Simulation summary

BaAgZnGa2 in I-4m2; HSE06 (remark: without LO-TO splitting); top zone-centre optical mode: 166 cm-1
PdO2F in C222_1, fixed NiO2F cell; PBEsol; min. optical phonon freq. at Γ (imag. as negative): 159.3 cm-1
AuAlO2 in Pna2_1; PBEsol; mean atomic volume: 13.7 Å³ per atom
BaZn in R-3m; MS2; DOS near E_F (about ±0.4 eV): 1.054 states/eV per atom; total energy with respect to the CsCl structure type: -62.31 meV per atom
β-GaS in P6_3/mmc, uniaxial [0001] strain of +0.75%; vdW-DF-C09; E(ε) − E(0): 0.127 meV per atom; σ (uniaxial, tension positive): 0.269 GPa
ScZr2 in I4/mmm; PBEsol; formation energy per atom: 0.03 eV per atom
ordered In1.5Al0.5AsBi in P3m1, fixed In3AlAs2Sb2 cell; r²SCAN; DOS near E_F (about ±0.2 eV): 0.079 states/eV per atom
Sn2MgO2Cl2 in C2/m; r²SCAN+rVV10; CBM effective mass: 0.45 m_0